Simulation summary

Cu (Fm-3m, No. 225), Mn solute atom at the (111) surface, Mn adatom at an fcc hollow site on the terrace, unreconstructed vicinal (557) surface, A-type steps, terrace width 12.4 Å, one Mn per 7.6 Å of step length
functional: r2SCAN+rVV10 on rescaled PBEsol geometries
magnetic moment on the Mn atom: 4.4 μ_B

Al (Fm-3m, No. 225), Mn-F complex (substitutional Mn and off-center substitutional F on two Al sites), 3.51 Å pair in a 108-site cell, parent sites 4.88 Å apart, 2 host atoms common to both first shells, F–Al coordination number 3
functional: r²SCAN
magnetic moment on the Mn atom: 3.26 μ_B
magnetic moment on the F atom: 0.01 μ_B

TiSi2 (Fddd, No. 70), manganese dopant on a silicon site
functional: PBEsol on r2SCAN geometries
magnetic moment on the Mn atom: 2.48 μ_B

WN (Pm-3m), Mn on W's site
functional: optB86b-vdW on r2SCAN geometries
magnetic moment on the Mn atom: 1.35 μ_B

ScAl3 (Pm-3m, No. 221), vacancy-assisted manganese migration, substitutional on the Al site, paired with V_Al
functional: RPBE on r2SCAN geometries
μ(Mn) in the lowest-energy state: 3.07 μ_B

TaC (Fm-3m, No. 225), interstitial manganese atom
functional: PBEsol on r2SCAN geometries
magnetic moment on the Mn atom: 0.42 μ_B

AlNi (Pm-3m, No. 221), substitutional Mn on the Ni sublattice at an anti-phase boundary on (112), one half-crystal displaced by 1/2[11-1] relative to the other
functional: r²SCAN
magnetic moment of Mn at the site nearest the fault plane: 3.42 μ_B
magnetic moment of Mn far from the fault: 3.10 μ_B

TaSi2 (P6222, No. 180), vacancy-assisted manganese migration, substitutional on the Ta site, paired with V_Ta
functional: optB86b-vdW on r2SCAN geometries
transition-state manganese magnetic moment: 1.22 μ_B